First-principles data

r²SCAN gives a neutral missing gold atom (VAu) (next to 3 Au, 3 In and 6 Pd) in Pd4Au3In2 (C2/m) (supercell of 36 atoms) a density of states within about 0.4 eV of the Fermi energy of 0.347 states/eV per atom. HSE06 predicts that the (11-20) surface of LiBa2CuP2 (P-6m2) (6.4 Å film) has an E_vac − E_VBM of 3.2 eV. PBEsol gives an aluminum dopant on a nickel site (AlNi) (6-fold site) in ScNi5 (P6/mmm) (doped with 10% aluminum) a density of states within about 0.4 eV of the Fermi energy of 1.026 states/eV per atom, a largest local magnetic moment (spin contribution) of 0.000 μ_B and a spin polarization P close to the Fermi level of -3.84 %. HSE06+D3(BJ) gives a sheet of V2CS2 (P-3m1) (N = 3 layers) an E_vac − EF of 5.6 eV.